Calculated properties

At the r2SCAN level, a (001)-oriented tetragonal BeCdSi$_2$P$_4$ surface (I$\bar{4}$, No. 82) (terminated by a half-occupied layer of CdSi over 2 P) shows a surface energy averaged over both terminations of 1.19 J/m^2, an unoccupied surface-state position below the conduction band edge of 0.72 eV and a mean tensile surface stress averaged over in-plane directions of 1.9 N/m.